compound & symmetry & case & theory & result \\
\hline
Co3CuAl3 & R3m, no. 160 & Hg_Al (next to 6 Al and 6 Co), 16.7% Hg & PBEsol+DMFT & largest lasting moment of a d shell in the paramagnet 1.131 μB; largest instantaneous moment of a d shell 1.714 μB \\
Ru2Co3Ni9Zn2 & Fmm2 & - & MACE-MPA-0 (machine-learned potential) & bulk modulus 192 GPa \\
Cd2Hg2SSe3 & Pm, no. 6 & neutral Vac_Cd (next to 1 S and 3 Se), 32-atom cell, from the pure elements & PET-OMAD-S (machine-learned potential) & formation energy 2.95 eV \\
(010)-oriented Cu2ZnSiSSe3 surface & Cm, no. 8 & 3.8 Å film & hybrid DFT (HSE06) & theoretical smallest direct gap 3.136 eV \\